| compound | space group | case | method | remark | result |
|---|---|---|---|---|---|
| tetragonal Zr$_3$Rh$_2$Pt | #123 | - | WC | doubtful | density of states within about 0.2 eV of the Fermi level 1.045 states/eV per atom |
| cubic CrFe$_4$Rh | #216 | under biaxial strain of +2.25% in the (001) plane, other dimensions fixed | PBEsol | doubtful | density of states within about 0.2 eV of the Fermi level 0.845 states/eV per atom; spin polarisation near the Fermi level 10.43 %; largest spin moment on one atom 2.461 μB; magnetocrystalline anisotropy (positive for an easy axis) -0.019 meV/atom; magnetocrystalline anisotropy per volume (positive for an easy axis) -0.249 MJ/m³; orbital moment of the most magnetic element 0.008 μB |